{"compound": "Rb4ICl7", "space_group": "Amm2", "method": "r2SCAN-L", "remark": "doubtful", "hole eff. mass (directional harmonic avg.) [mₑ]": 4.321}
{"compound": "Ba2Y2Ge2O", "space_group": "I4/mmm", "method": "SevenNet-0 (machine-learned potential)", "remark": "without LO-TO splitting", "top zone-centre optical mode [cm^-1]": 179}